crystal & space group & case & method & result \\
\hline
hexagonal WC & P-6m2 & - & WC & DOS near EF (about ±0.2 eV) 0.149 states/eV per atom \\
niobium(IV) selenide & - & freestanding sheet, biaxially strained in plane by +1.2% & PBEsol & DOS near EF (about ±0.2 eV) 0.884 states/eV per atom; elastic strain energy 3.364 meV atom⁻¹; average in-plane stress (tensile positive) 1.455 N/m \\
NiCoSi4 & No. 123 & P = 3 GPa & revPBE & DOS near EF (about ±0.2 eV) 0.180 states/eV per atom \\
W2V2CN3 & No. 25 & - & PBEsol & DOS near EF (about ±0.2 eV) 0.291 states/eV per atom \\
Ru2Ta & No. 227 & - & PBE & DOS near EF (about ±0.2 eV) 1.240 states/eV per atom \\
InC & No. 194 & - & PW91 & DOS near EF (about ±0.2 eV) 0.454 states/eV per atom; mean carrier speed at the Fermi energy 5.938 10⁵ m/s \\
ZrFe2SrO6 & No. 44 & +1% equibiaxial strain in (001) & PBEsol & DOS near EF (about ±0.2 eV) 0.540 states/eV per atom; electron spin polarization in an energy window around EF -74.21 %; largest single-site spin moment (m_max) 2.626 μ_B; elastic strain energy 1.441 meV atom⁻¹; average in-plane normal stress (+ tensile, − compressive) 2.393 GPa \\
NiCuAl2 & P4/mmm & - & PBE+D2 & DOS near EF (about ±0.2 eV) 0.228 states/eV per atom; mean carrier speed at the Fermi energy 9.225 10⁵ m/s \\